Calculated properties

With LAK + Landauer transport, we obtain for the S_Si substitutional defect at the (111) twin boundary of MnP-type NiSi (2.63 solutes per nm² of boundary) (remark: the same calculation in r2SCAN missed its lab check on pure metals' clean boundaries; may not be converged) a segregation-induced change in GB specific resistance of 0.23 fΩ m², a Sharvin-corrected specific resistance of 1.86 fΩ m², a mean reflection coefficient for electrons of 53.0 % and a Landauer conductance per unit area of 0.2850 ×10¹⁵ S/m². With DFT-r2SCAN, we obtain for Sc-substituted polar orthorhombic ZrO$_{2}$ with Sc on 6.25% of cation sites and 1.56% of the O sites vacant to compensate it (zero stress, single Zr$_{30}$Sc$_{2}$O$_{63}$ SQS, single domain, axis 1 ∥ long axis, axis 3 ∥ P (fluorite reference)) (remark: not checked against measurements) a stiffness coefficient C11 of 343 GPa, a stiffness coefficient C22 of 378 GPa, a stiffness coefficient C33 of 381 GPa, a stiffness coefficient C23 of 126 GPa, a stiffness coefficient C13 of 103 GPa and a stiffness coefficient C12 of 134 GPa. With r2SCAN+rVV10, we obtain for one Cl2 molecule in amorphous Si$_{46}$N$_{32}$C$_{26}$H$_{28}$ (SiCN:H, [H] = 21 at.%) (lowest-energy site in one cell, centered 2.6 Å from the nearest atom of the pristine glass, shortest contact Cl–H 2.38 Å) (remark: not checked against measurements; the glass is a bond-switching model; for the intact gas, which may also react with the glass) a ΔE$_{sol}$ (free gas → dissolved state, negative if exothermic) of -0.68 eV and a zero-point energy (ZPE) contribution to the energy of solution of 0.03 eV. With LAK on r2SCAN geometries, we obtain for a Ga atom (neighbours O at 1.80, 1.84, 1.86 and 1.88 Å; nearest metal Zn at 3.15 Å; 2.41 Å from the defect) at interstitial H (charge +1; as a hydroxyl; nearest metals Ga at 2.4 Å, In at 2.6 Å, Zn at 3.2 Å, Zn at 3.4 Å and Ga at 3.8 Å) in underdense amorphous InGaZnO$_{4}$ of density 5.24 g/cm³ (remark: such values missed their lab check; a learned potential made the glass; the structure isn't a minimum in HSE06) a ⁷¹Ga quadrupole coupling constant (C_Q) of 15.4 MHz and an asymmetry parameter η of the electric field gradient tensor of 0.62. Calculations on the etch step (*Ge)(*GeH)(*Si)Si(OH) + H2O(g) → (*Ge)(*Si)Si(OH)2 + *GeH2 (H2O breaking the Si-Ge dimer bond) on (100)-oriented Si$_{0.5}$Ge$_{0.5}$ with every surface dimer passivated as Si–OH and Ge–H, on alternate sides of the dimer row (silicon atom with starting bonds of 1.66 Å to oxygen, 2.36 Å to silicon and 2.40 and 2.46 Å to germanium, losing the 2.46 Å bond, 1.22 nm² simulation cell) with r2SCAN+rVV10 (remark: one random arrangement of the alloy) yield a length of the newly formed Si–O bond in the product of 1.65 Å and a length of the newly formed Ge–H bond in the product of 1.53 Å. Calculations on $\mathrm{Cl_{i}}$ migration in rutile GeO$_{2}$ (P4$_{2}$/mnm, no. 136) (path: the lowest for long-range travel along one line, charge +1) with DFT-HSE06 (remark: a rival form or path lies close; not checked against measurements) yield a volume of migration, defined as +∂E$_{m}$/∂p of -2.7 Å3, a biaxial strain sensitivity of the activation energy for migration, (001) plane, tension positive of 121 meV/%, a minimum strain derivative of the migration barrier over orientations, uniaxial stress along [100] (tensile strain positive) of -9 meV/% and a maximum strain derivative of the migration barrier over orientations, uniaxial stress along [100] (tensile strain positive) of 75 meV/%. Calculations on gaseous MoOCl(NEt2) (name: chloro(diethylamido)oxomolybdenum) with ωB97M-V//ωB97X-D3(BJ) (remark: a ground state's spin is unsure) yield a GS spin multiplicity of 3. With DFT-r2SCAN, we obtain for Ir_Si-V_Si pair in IrSi (Pnma, no. 62) (remark: not checked against measurements; the perfect crystal would probably distort at 0 K; the crystal distorts easily, so it may depend on the cell) a migration volume along b of 5.4 Å3, a Vineyard attempt frequency along b of 2.0 THz and a modulus of the imaginary phonon frequency at the saddle-point configuration, jump along [010] of 4.0 THz. Calculations on Ga-substituted polar orthorhombic Hf$_{0.5}$Zr$_{0.5}$O$_{2}$ with Ga on 6.25% of cation sites and 1.56% of the O sites vacant to compensate it ((111) layer under equibiaxial strain of 0%, one Hf$_{15}$Zr$_{15}$Ga$_{2}$O$_{63}$ special quasi-random cell, domain-wall-free switching with interchange of spacer and polar sublayers) with r2SCAN+rVV10 yield a mean anion–cation relative displacement of 0.485 Å and an effective charge of an anion over its travel of -1.95 e. Calculations on the gas-phase reaction AsH2(NiPr2) → AsH2 + NiPr2 with ωB97M-V//PBE0-D3(BJ) (remark: not checked against measurements) yield a bond dissociation energy at 298 K (as an enthalpy) of 211.2 kJ/mol, a reaction Gibbs energy, Δ$_{r}$G, at T = 298 K and p = 1 bar of 158 kJ/mol, a reaction Gibbs energy, Δ$_{r}$G, at T = 500 K and p = 1 bar of 122 kJ/mol and a reaction Gibbs energy, Δ$_{r}$G, at T = 700 K and p = 1 bar of 86 kJ/mol. With HSE06 on r2SCAN+rVV10 geometries, we obtain for In-doped monoclinic ZrO$_{2}$ (P21/c) with In on 6.25% of cation sites and charge-compensating vacancies on 1.56% of O sites (in-plane lattice fixed to the polar phase's (001) plane at +2% biaxial strain, most stable orientation of this phase, one Zr$_{30}$In$_{2}$O$_{63}$ special quasirandom structure) (remark: not checked against measurements) a calculated E$_{g}$ (counting any defect levels) of 4.89 eV. With r2SCAN+rVV10, we obtain for Zn-Si co-doped wurtzite Al$_{0.67}$Sc$_{0.33}$N with 4.17% Zn and 4.17% Si on the cation sites (fully relaxed Al$_{28}$Sc$_{16}$Si$_{2}$Zn$_{2}$N$_{48}$ supercell, one special quasi-random structure) (remark: the same calculation in HSE06 missed its lab check) a calculated E$_{g}$ (counting any defect levels) of 3.31 eV. With DFT (LDA), we obtain for layered hexagonal (held flat) GaN with Sc on 25% of the cation sites, with the dopants filling whole columns along c (stress-free, Ga36Sc12N48 cell) (remark: not checked against measurements) an E − E$_{wz}$ of 262.0 meV per formula unit. With r2SCAN ΔSCF on r2SCAN+rVV10 geometries, we obtain for a Cl atom (in Cl3Hf; bonded to Hf) of the adsorbed product of the step HfCl4 → HfCl3* + Cl* on bare Mo(110) (coverage 0.89 per nm²) (remark: not checked against measurements; the product may have lower forms; a charge-transfer final state, so the main line may lie higher) a Cl 2p3/2 binding energy plus the adsorbate-free surface's work function minus the 2p3/2 binding energy of Cl bonded to Hf in gaseous HfCl$_{4}$ of -2.66 eV and a core-hole screening part of the Cl 2p3/2 CLS relative to Cl bonded to Hf in an isolated HfCl$_{4}$ molecule, with the pre-adsorption surface work function added to the binding energy of -2.01 eV. With DFT-r2SCAN, we obtain for an O atom (bonded to 3 Ga at 1.85 to 2.07 Å) in amorphous In-Ga-Zn oxide (In:Ga:Zn = 2:2:1) (defect-free, quenched sample 3) (remark: such values missed their lab check; a learned potential made the glass) a ¹⁷O NMR quadrupolar coupling parameter C_Q of 5.34 MHz and an asymmetry parameter η of the electric field gradient tensor of 0.14. With r2SCAN-D4/SMD//B3LYP-D4, we obtain for the oxidation of the Si-Si bond in the silicon cluster model SiH(SiH$_{3}$)$_{2}$-SiH$_{3}$ by aqueous H$_{2}$O$_{2}$/HCl (one-step oxidation mechanism, with 3 additional explicit waters, etchant as a preformed complex at 1 M) (remark: this method missed its lab check) a Gibbs energy of activation at 25 °C taken as the largest increase from the reactants or any preceding minimum of 91.9 kJ/mol and a common logarithm of the transition-state theory (TST) rate per bond per second with 1 molar pre-associated etchant at 25 °C of -3.3. Calculations on CCCCC on Al-terminated RuAl(100) with optB88-vdW//rev-vdW-DF2 (remark: the same calculation in rev-vdW-DF2 missed its lab check) yield a formation energy ΔE$_{f}$ with respect to gaseous CH$_{4}$ and H$_{2}$ of 9.08 eV. Calculations on an O atom (bonded to 2 In and 1 Ga at 1.84 to 2.32 Å) in amorphous In-Ga-O with In:Ga = 3:1 (quenched structure 2, no defects) with HSE06 on r2SCAN geometries (remark: such values missed their lab check; a learned potential made the glass) yield a ¹⁷O NMR quadrupolar coupling parameter C_Q of 4.58 MHz. With transition-state theory on HSE06-D3(BJ)//r2SCAN+rVV10, we obtain for the reaction N-H* + HfCl4 → N-HfCl3* + HCl at a full inhibitor layer of butanoic acid (bound by nPrCOOH + NH2* → C4H7O2* + NH3; 4.3 per nm²) on amorphous Si3N4 with 4.3 NH2 and 4.3 NH per nm² (1.16 nm² cell, gas at 10 Pa) (remark: not checked against measurements; from a constrained structure, not a true saddle; its edge-sharing tetrahedra may be unusually reactive; one patch of a glass that a learned potential made; the slab has a lower form; the true top may be higher; with estimated vibrations) an Arrhenius activation energy of the reaction from the adsorbed state at 250 °C of 1.48 eV, a log10[k(250 °C)/s⁻¹] for the adsorbed precursor state reacting of -1.1 and a base-10 logarithm of the reactive sticking coefficient, 250 °C of -7.1. Calculations on bis(ethylcyclopentadienyl)ruthenium adsorbed on a full inhibitor layer of acetic acid (bound by AcOH + OH* → C2H3O2* + H2O; 3.4 per nm²) on amorphous WO$_{3}$ with 4.1 × 10¹⁴ OH/cm² (model of W native oxide) (at a gas pressure of 10 Pa, in a 1.46 nm² simulation cell) with transition-state theory on optB88-vdW//r2SCAN+rVV10 (remark: not checked against measurements; may be too low, as electrons probably enter the slab's coarsely sampled conduction band; one patch of a glass that a learned potential made; with estimated vibrations) yield a log10 of the fractional coverage of physisorbed or chemisorbed intact molecules in equilibrium with the gas at 250 °C, not counting reactions of -3.8. Calculations on $\mathrm{B_{i}}$ in m-HfO$_{2}$ (spin magnetic moments of 0 and 1 μB in charge states +1 and 0, respectively) with DFT-HSE06 (remark: one charge is never the lowest (negative U); the host also self-traps holes; such energies were too low in their lab check) yield a classical (Franck-Condon) emission energy for radiative hole capture at charge 0 of 3.61 eV. With DFT (LDA), we obtain for Ce-doped m-ZrO$_{2}$ (P21/c), 6.25 cat% Ce (in-plane lattice fixed to the polar phase's (001) plane at -1% biaxial strain, most stable orientation of this phase, one Zr$_{30}$Ce$_{2}$O$_{64}$ special quasirandom structure) (remark: not checked against measurements) an ε$_{r}$^S (static, mean) of 19.7, a clamped out-of-plane static dielectric constant with the long axis normal to the film and the 2-fold axis in-plane of 16.7, an ε$_{∞}$ (mean) of 5.46, a lowest principal clamped static permittivity ε^S of 16.5, an intermediate principal static dielectric constant at constant strain of 20.6 and a largest principal static dielectric constant at fixed strain of 22.1. With DFT-r2SCAN, we obtain for an O atom (bonded to 1 In and 3 Zn; 3.82 Å from the defect) at an O vacancy holding one H (charge -1; as H on metal; the missing O was bonded to 1 In and 3 Zn; nearest metals Zn at 2.0 Å, Zn at 2.1 Å, Zn at 2.4 Å, In at 2.5 Å and Zn at 3.1 Å) in amorphous In-Zn oxide (In:Zn = 1:3) (remark: not checked against measurements; a learned potential made the glass; it may ionize in a larger cell; metals trap two of the electrons, and in HSE06 such forms are almost never as stable as charge +1; includes a lasting rearrangement of the glass; without the cell's charged background, about 0.2 eV higher per unit of positive charge; with the core hole its sign may differ) a ΔE$_{B}$(O 1s, initial state) with respect to the pristine-film O average of 0.19 eV and an initial-state contribution to the O 1s binding energy shift, referenced to the same atom with no defect present of 0.04 eV. With rev-vdW-DF2, we obtain for OH adsorbed on Ru/Si-terminated CsCl-type RuSi(110) a minimum adsorbate–surface O–Si distance of 1.68 Å and a r(O–H) within the adsorbate of 0.97 Å.